Crystal, System, Theory, Remark, Quadrupole coupling C_Q of ¹⁷O [MHz]
amorphous indium-gallium oxide (3:1 In:Ga), "O atom (bonded to 1 In and 2 Ga at 1.84 to 2.08 Å), quenched sample no. 2, free of defects", r2SCAN with semicore states, such values missed their lab check; a learned potential made the glass, 5.63
amorphous InGaZnO4 of low density (4.75 g/cm³), "O atom (bonded to 1 In and 2 Ga at 1.79 to 2.08 Å), defect-free, quenched sample 7", HSE06 on r2SCAN geometries, such values missed their lab check; a learned potential made the glass, 4.76
amorphous In-Ga-Zn oxide (In:Ga:Zn = 2:1:1), "O atom (bonded to 2 In and 1 Ga at 1.80 to 2.20 Å), defect-free, quenched sample 2", r2SCAN with semicore states, such values missed their lab check; a learned potential made the glass, 4.75
amorphous In-Ga-Zn oxide (In:Ga:Zn = 2:3:1), "O atom (bonded to 2 In and 1 Ga; 3.19 Å from the defect) at an O vacancy holding two H (charge +2; as one H on metal and a hydroxyl; the missing O was bonded to 1 In and 2 Ga; nearest metals Ga at 2.0 Å, In at 2.0 Å, Ga at 2.5 Å, Zn at 3.5 Å and Ga at 3.5 Å)", LAK on r2SCAN geometries, such values missed their lab check; a learned potential made the glass, 4.69